Q: What does LDA give for MnAu2 in I4/mmm, tetragonal?
A: The net magnetization is 1.33 μB per atom.
Experiment gives MnAu2 (I4/mmm) a saturation moment per atom of 1.16 μB (in a saturating field, field-induced ferromagnetic state, above 20 kOe).

Q: What does MACE-MPA-0 (machine-learned potential) give for AlInGa2O6 in R3, rhombohedral?
A: The volume is 10.3 Å³ per atom.

Q: What does GGA-PBEsol give for alpha-sodium vanadium trioxide (+1% biaxial strain in the (100) plane, other dimensions held)?
A: The strain energy is 0.430 meV per atom and the half-trace of the in-plane stress tensor (compression negative) is 0.807 GPa.

Q: What does Stillinger-Weber (force field) give for ZnHgSSe in R3m, rhombohedral (+0.5% biaxial strain in the (0001) plane)?
A: The volume is 24.2 Å³ per atom.